Q: What does DFT (r2SCAN) give for a neutral Si vacancy defect (Va$_{Si}$) (site 2 of 2) in V$_{12}$NiSi$_3$ (#47) (32-atom cell, μ$_i$ = μ$_i$(pure element))?
A: The E$_{form}$ is 4.82 eV.

Task: estimate the PET-MAD-S 1.6 (machine-learned potential) result for a neutral F vacancy defect (VF) (3-fold site) in MgAgF$_4$ (#14) (24-atom cell, μ$_i$ = μ$_i$(pure element)).
Answer: E$_{form}$ 2.27 eV

Task: estimate the DFT (PBEsol) result for neutral He in an interstitial position (He$_{i}$) in SrPtWO$_6$ (#149) (27-atom cell, μ$_i$ = μ$_i$(pure element)).
Answer: E$_{form}$ 0.49 eV

Task: estimate the PET-MAD-S 1.6 (machine-learned potential) result for a neutral Hg vacancy defect (VHg) (site 3 of 5) in MgHg$_5$SeTe$_5$ (#1) (36-atom cell, μ$_i$ = μ$_i$(pure element)).
Answer: E$_{form}$ 1.46 eV

Task: estimate the hybrid DFT (HSE06) result for neutral interstitial C (C$_{i}$) in Zr$_3$Ta$_2$WC$_6$ (#1) (36-atom cell, μ$_i$ = μ$_i$(pure element)) (remark: doubtful: it includes the strain energy of another functional's geometry).
Answer: E$_{form}$ 4.85 eV

Task: estimate the DFT (r2SCAN) result for neutral H in an interstitial position (H$_{i}$) in IrSn$_4$ (#12) (Ir-rich case, periodic cell with 30 atoms).
Answer: E$_{form}$ 0.61 eV

Q: What does DFT (PBEsol) give for a neutral Al vacancy defect (VAl) in Ga$_6$Al$_2$As$_7$Sb (#25) (32-atom cell, μ$_i$ = μ$_i$(pure element)) (remark: doubtful)?
A: The E$_{form}$ is 3.54 eV.

Task: estimate the DFT (r2SCAN) result for a neutral C interstitial in Fe3Co2Ni7 (Amm2) (24-atom cell, from the pure elements).
Answer: E$_{form}$ 1.01 eV